Computed values

At the ωB97M-V//ωB97X-D3(BJ) level, formation of the Re(OH)₂⁻ product ion from gas-phase Re(OH)₃⁻ by OH loss (remark: not checked against measurements) shows a reaction energy for dissociation at 0 K of 3.69 eV.
According to r2SCAN+rVV10, a surface F atom (bonded to Ti; level with the surface's top heavy atom; one of 6 alike) of fluorinated anatase TiO2(001), with 4.7 terminal F per nm² (remark: the real surface's full reconstruction is left out) has a F–Ti bond length of 1.74 Å.
At the RPBE//rev-vdW-DF2 level, CH₃N(CH₂)NH₂* dissociation to CH₃NCH₂* + NH₂* on β-Mo₂N(001) (Mo/N termination) shows a forward barrier E_a,fwd, referenced to the adsorbed reactant of 0.29 eV.
At the r2SCAN-D4//ωB97X-D3(BJ) level, the gas-phase ion-pair formation e⁻ + GaMe2(tBu) → GaMe(tBu)⁺ + CH3⁻ + e⁻ (remark: not checked against measurements) shows a 0 K thermochemical limit for the reaction of 8.86 eV.
According to HSE06 on r2SCAN+rVV10 geometries, Ba-doped monoclinic ZrO₂ (P21/c) with Ba on 3.12% of cation sites and charge-compensating vacancies on 1.56% of O sites (clamped to the polar phase's (111) plane at +3% biaxial strain, in its own lowest orientation, one quasi-random Zr31BaO63 cell) (remark: not checked against measurements) has a HOMO offset relative to the polar Pca2_1 film, with levels aligned at the anions of -0.06 eV and a conduction band minimum relative to that of the polar Pca21 film (aligned at the anions) of -0.03 eV.
According to r2SCAN+rVV10//rev-vdW-DF2, CHCH(C)O* → CHCHO* + C* on Rh(211) (remark: the same calculation in rev-vdW-DF2 missed its lab check; the slab's lower magnetic state isn't used) has a forward barrier E_a,fwd, referenced to the adsorbed reactant of 0.41 eV.
According to hybrid DFT (HSE06), Vac_{Si} in α-quartz silicon(IV) oxide (P3₂21, trigonal) (charge -1, spin 1/2, about C1 symmetry, nucleus: O with 2 Si at 1.60 to 1.78 Å, part of the defect, 3.0 Å from the atom with the most spin) (remark: this charge is never the stable one) has an isotropic hyperfine interaction with the oxygen-17 nucleus of 0.17 MHz, a ¹⁷O anisotropic HFCC A_aniso (A∥ = A_iso + 2A_aniso) of -0.36 MHz, an oxygen-17 quadrupole coupling constant (QCC) of -7.09 MHz, an asymmetry parameter η of 0.25 and an integrated spin magnetization in the atom's Voronoi volume of 0.000 electrons.
At the r2SCAN+rVV10 level, the band of the symmetric N-H stretch of weakly hydrogen-bonded NH2 bonded to Si (one mode per cell) at the reacting site after the step N-H* + SiMe3(NMe2) → N-SiMe3* + HNMe2 on Si(100)-(2×1) with 0.5 ML NH₂ and 0.5 ML H (one of each on every dimer, NH₂ all on one side of the row) (1.2 nm² cell) (remark: not checked against measurements; this method's intensities are noisy on Si and Ge, and weak ones by twofold or more; the product may have lower forms) shows an IR intensity per cell with the field normal to the surface of 3.0 km/mol.
At the HSE06 + Boltzmann transport with a constant mean free path level, Heusler Ni₂HfGa (r2SCAN structure) (remark: not checked against measurements) shows a three-axis average of the transverse orbital MR at a field-mean free path product of 100 T nm of 1.6 %, a three-axis average of the transverse orbital MR at a field-mean free path product of 1000 T nm of 38 %, an orbital LMR at B × MFP = 100 T nm (mean of three axes) of 0.96 % and an orbital LMR at B × MFP = 1000 T nm (mean of three axes) of 15 %.
According to PBEsol ΔSCF on r2SCAN+rVV10 geometries, an F atom (bonded to C; F-C 1.34 Å; one of 3 alike) of intact adsorbed hexafluoroacetylacetone (enol) on Mo(110) (clean surface) (coverage 0.89 per nm²) (remark: its lab check passed, but had no case like this) has a F 1s core-level binding energy (CLBE, Fermi-level reference, aligned to one measured peak) of 687.61 eV.
According to r2SCAN on HSE06 geometries, Nᵢ in AlN (aluminium nitride) (charge +1, spin 1, about Cs symmetry, nucleus: Al with 4 N at 1.84 to 1.90 Å, 1.9 Å from the atom with the most spin) (remark: the isotropic part lacks core polarization) has a ²⁷Al isotropic hyperfine coupling constant of 24.5 MHz and a ²⁷Al anisotropic hyperfine constant b (A∥ = a + 2b) of 4.40 MHz.
According to B2GP-PLYP-D3(BJ)//ωB97X-D3(BJ), the gas-phase dissociative electron attachment e⁻ + 2-C5F8 → CF3CFCCCF3⁻ + F (parent molecule: octafluoro-2-pentyne) (remark: not checked against measurements) has a 0 K thermochemical limit for the reaction of 1.56 eV.
At the r2SCAN+rVV10 level, a freestanding ZrO₂ membrane with (011) faces and 8 cation layers, derived from the monoclinic P21/c polymorph (with 1 × (O replaced by NH) on each face per 38 Å² cell) (remark: the same calculation in HSE06 missed its lab check; sensitive to the arrangement of H; the k-mesh can miss a band edge) shows an E_vac − E_VBM(bulk) averaged over both surfaces of 6.33 eV.
At the PBE0-D3(BJ)//ωB97X-D3(BJ) level, the gas-phase ion-pair formation e⁻ + CClBrI2 → CClI2⁺ + Br⁻ + e⁻ (remark: not checked against measurements) shows a 0 K thermochemical limit for the reaction of 6.49 eV.
According to r2SCAN+rVV10, the reaction [C4H3N]H* + Hf(NMe2)4 → [C4H3N]Hf(NMe2)3* + HNMe2 (Hf(NMe2)4 = tetrakis(dimethylamido)hafnium) at a full inhibitor layer of pyrrole (bound by pyrrole → C4H4N* + ½ H2; 4.7 per nm²), less one molecule per cell, on bare W(110) slab (1.48 nm² cell) has a transition-state Bader charge of the reacting H atom of 0.49 e and a transition-state Bader charge of the reacting Hf atom of 2.39 e.
At the rev-vdW-DF2 level, MoH2Cp adsorbed on Mo/Si-terminated tetragonal MoSi2(110) (remark: this method missed its lab check) shows an E_form (ref. Mo(s), CH₄(g), H₂(g)) of 3.85 eV.